{"formula": "SrRu2Al10", "sg": "Cmcm", "xc": "r²SCAN", "DOS at EF [per eV per atom]": 0.33}
{"formula": "Sr2TcO3N", "sg": "Cmcm", "xc": "HSE", "calculated direct band gap [eV]": 1.04}
{"formula": "HfTa4Nb2", "sg": "Ama2", "xc": "r²SCAN", "real part ε1 of the complex permittivity for 633 nm light": -9.6, "dielectric loss factor ε″ at 633 nm wavelength": 29}
{"formula": "W5Mo7", "sg": "C2/m", "xc": "r²SCAN", "mean atomic volume [Å3/atom]": 15.8}
{"formula": "BaAl2Se2S2", "sg": "Cccm", "xc": "r2SCAN+rVV10", "Pugh's ductility index (B/G)": 1.71, "longitudinal wave speed cL [km/s]": 4.20, "vt [km/s]": 2.41, "mean sound velocity vm [km/s]": 2.67, "Debye temperature TD [K]": 265, "minimum lattice thermal conductivity κ_min [W m-1 K-1]": 0.56}
{"formula": "Ag6InGa8", "sg": "R-3", "xc": "r²SCAN", "shear modulus G [GPa]": 12.6, "elastic modulus (E) [GPa]": 35.7, "ν": 0.42, "ρ_calc [g/cm³]": 7.97, "bulk modulus [GPa]": 71.8, "elastic anisotropy index Aᵁ": 2.2}
{"formula": "C8H20I4N2Pb", "sg": "P2_1/c", "xc": "r2SCAN+rVV10", "ΔE_hull [meV/atom]": 108, "crystal binding energy relative to isolated atoms [eV atom⁻¹]": 3.86, "ρ_calc [g/cm³]": 3.04, "E_form (SOC) [eV atom⁻¹]": -0.228}
{"formula": "Rb2TlCaCl5", "sg": "P4/mmm", "xc": "r2SCAN+rVV10", "energy offset between the first and second valence bands [eV]": 0.54}
{"formula": "KCdZnCl5", "sg": "C2/c", "xc": "r2SCAN+rVV10", "zz component of the K electric-field-gradient tensor in its principal axis system [×10²¹ V/m²]": 1.97, "potassium electric field gradient (EFG) asymmetry parameter": 0.03, "abs(CQ) for K [MHz]": 2.88, "highest-frequency K NQR line [MHz]": 1.44, "zz component of the Cd electric-field-gradient tensor in its principal axis system [×10²¹ V/m²]": -8.94, "cadmium electric field gradient (EFG) asymmetry parameter": 0.27}
{"formula": "Sr2ScHO3", "sg": "P4/nmm", "xc": "r²SCAN", "calculated direct band gap [eV]": 4.29}
{"formula": "SrCuGa3", "sg": "Cmcm", "xc": "r²SCAN", "remark": "metallic, and in good metals electrons carry most of the heat", "Pugh's ductility index (B/G)": 1.77, "longitudinal wave speed cL [km/s]": 4.35, "vt [km/s]": 2.47, "mean sound velocity vm [km/s]": 2.75, "Debye temperature TD [K]": 303, "minimum lattice thermal conductivity κ_min [W m-1 K-1]": 0.71}
{"formula": "Y2Ir5InSi2", "sg": "P4/mbm", "xc": "r²SCAN", "interband ε2 averaged over 800–2500 nm": 29}
{"formula": "Mg2TaPd8", "sg": "C2/m", "xc": "r²SCAN", "imaginary part of the interband dielectric function at 0.5 eV": 78, "imaginary part of the interband dielectric function at 0.75 eV": 43, "imaginary part of the interband dielectric function at 1 eV": 40, "imaginary part of the interband dielectric function at 1.25 eV": 35, "imaginary part of the interband dielectric function at 1.5 eV": 30, "imaginary part of the interband dielectric function at 2 eV": 27}
{"formula": "PmBi2PuO8", "sg": "C2/m", "xc": "r²SCAN", "electron DOS effective mass [m₀]": 13, "effective conduction band density of states (300 K) [cm^-3]": 1.2e+21, "ΔE to next CB (same spin) [eV]": 0.00, "hole effective mass [m₀]": 1.6, "density of states effective mass of holes [m₀]": 2.0, "Nv at 300 K [cm^-3]": 6.9e+19}
{"formula": "Ba2Zn2In", "sg": "C2/m", "xc": "r²SCAN", "interband ε2 averaged over 800–2500 nm": 29}
{"formula": "ScNb3(PO4)6", "sg": "R3", "xc": "r2SCAN shifted to the HSE06 gap", "RI at 589 nm (polarization ⊥ c)": 1.83, "refractive index for 589 nm light polarised parallel to the c-axis": 1.81}